First-principles data

According to HSE, the (101̄) surface plane of Cd₂Cu₂Ba₂S₅ (C2/m) (Cd termination above S, from the bulk band edges) has an electron affinity (EA) of 2.98 eV.

At the r²SCAN+rVV10 with HSE06 band edges level, the V_Mg defect in Mg₃Se₂S (Cc) (Wyckoff site 4a, x = 0.02, y = 0.42, z = 0.01) (remark: further charges may be stable) shows a spectral width of the emission at room temperature (e⁻ capture, initial q = -1) of 0.43 eV.

According to HSE, the Mg_Cu defect in Cu₁₀Te₄S₁₃ (Cm) (Wyckoff site 4b, x = 0.21, y = 0.25, z = 0.5) (remark: further charges may be stable) has a trap level Et − Ev (+/0) of 1.18 eV and a trap depth Ec − Et (+/0) of 0.07 eV.

According to r²SCAN with HSE06 band edges, the Fᵢ defect in YOF (yttrium oxide fluoride) (P2₁/c) (growth conditions giving the lowest defect formation energy) (remark: further charges may be stable) has an E_f(q = 0, EF = E_VBM) of 2.00 eV and an E_f(q = -1, EF = E_VBM) of 3.35 eV.